DFT results

bare Co(0001), surface Co atom (bonded to H and 9 Co, and to N of the adsorbate; 0.2 Å above the adsorbate-free surface's top heavy atom) beside the adsorbed product of the step NMe2* → MeN=CH2* + H* (earlier: NMe2 is adsorbed alone), coverage 1.19 per nm² by RPBE ΔSCF on r2SCAN+rVV10 geometries (remark: its lab check passed, but had no case like this; its calibration, in a metal, may not carry over; the product may have lower forms; about the mean of a spin-split line) -> core-level Co 2p3/2 binding energy (from the Fermi level, calibrated to one measured line) 778.23 eV